Simulation summary

According to r2SCAN, tellurium-site antimony (4-fold site) in AuInTe2 (P21) (1 in 16) (remark: doubtful: it includes the strain energy of another functional's geometry) has an energy of substitution of 0.80 eV.
According to SCAN+rVV10, FePt5 (C2/m) (remark: doubtful: it includes the strain energy of another functional's geometry) has a ΔHf of -0.21 eV/atom.